compound & space group & theory & result \\
\hline
Sc₂TiRh₅Si₂ & P4/mbm & r2SCAN & Im ε_inter at ħω = 0.5 eV 45; Im ε_inter at ħω = 0.75 eV 37; Im ε_inter at ħω = 1 eV 24; Im ε_inter at ħω = 1.25 eV 23; Im ε_inter at ħω = 1.5 eV 18; Im ε_inter at ħω = 2 eV 17 \\
Pd₇SnP₂ & I4/mmm & r2SCAN & Im ε_inter at ħω = 0.5 eV 36; Im ε_inter at ħω = 0.75 eV 34; Im ε_inter at ħω = 1 eV 48; Im ε_inter at ħω = 1.25 eV 29; Im ε_inter at ħω = 1.5 eV 25; Im ε_inter at ħω = 2 eV 16 \\
Ta₄CoSi & P4/mcc & r2SCAN & Im ε_inter at ħω = 3 eV 21; Im ε_inter at ħω = 5 eV 12 \\
Zr4Fe5Al & P4/mmm & r2SCAN & Im ε_inter at ħω = 0.5 eV 53; Im ε_inter at ħω = 0.75 eV 50; Im ε_inter at ħω = 1 eV 44; Im ε_inter at ħω = 1.25 eV 37; Im ε_inter at ħω = 1.5 eV 30; Im ε_inter at ħω = 2 eV 24 \\
Pt₂GaGe & P2₁/m & r2SCAN & Im ε_inter at ħω = 3 eV 16; Im ε_inter at ħω = 5 eV 9.6 \\
La₂Cu₃ZnGe₄ & P4̄m2 & r2SCAN & Im ε_inter at ħω = 3 eV 15; Im ε_inter at ħω = 5 eV 8.2 \\
La₄RuAg & F4̄3m & r2SCAN & Im ε_inter at ħω = 0.5 eV 124; Im ε_inter at ħω = 0.75 eV 69; Im ε_inter at ħω = 1 eV 53; Im ε_inter at ħω = 1.25 eV 39; Im ε_inter at ħω = 1.5 eV 32; Im ε_inter at ħω = 2 eV 20 \\
ScRhP & Pnma & r2SCAN & Im ε_inter at ħω = 0.5 eV 34; Im ε_inter at ħω = 0.75 eV 15; Im ε_inter at ħω = 1 eV 15; Im ε_inter at ħω = 1.25 eV 17; Im ε_inter at ħω = 1.5 eV 19; Im ε_inter at ħω = 2 eV 17 \\
Cu₂AuGa & Pmmn & r2SCAN & Im ε_inter at ħω = 0.5 eV 76; Im ε_inter at ħω = 0.75 eV 37; Im ε_inter at ħω = 1 eV 25; Im ε_inter at ħω = 1.25 eV 17; Im ε_inter at ħω = 1.5 eV 11; Im ε_inter at ħω = 2 eV 8.4 \\
Sc₅O₆ & C2/m & r2SCAN & Im ε_inter at ħω = 0.5 eV 6.2; Im ε_inter at ħω = 0.75 eV 4.9; Im ε_inter at ħω = 1 eV 17; Im ε_inter at ħω = 1.25 eV 8.9; Im ε_inter at ħω = 1.5 eV 4.6; Im ε_inter at ħω = 2 eV 1.8 \\
Ca2PtAu2 & C2/m & r2SCAN & Im ε_inter at ħω = 0.5 eV 33; Im ε_inter at ħω = 0.75 eV 38; Im ε_inter at ħω = 1 eV 24; Im ε_inter at ħω = 1.25 eV 16; Im ε_inter at ħω = 1.5 eV 12; Im ε_inter at ħω = 2 eV 14 \\
Sr₂Au₇Zn & P4̄m2 & r2SCAN & Im ε_inter at ħω = 0.5 eV 107; Im ε_inter at ħω = 0.75 eV 41; Im ε_inter at ħω = 1 eV 27; Im ε_inter at ħω = 1.25 eV 19; Im ε_inter at ħω = 1.5 eV 15; Im ε_inter at ħω = 2 eV 8.4 \\